Calculated properties

Calculations on a (001)-oriented surface of trirutile Bi2MgO6 (14.7 Å film) with HISS+SOC yield an EA of 6.05 eV.

With HSE06, we obtain for a (010)-oriented surface of ordered GeSe0.5Te0.5 (#8) (6.1 Å film) an EA of 4.14 eV.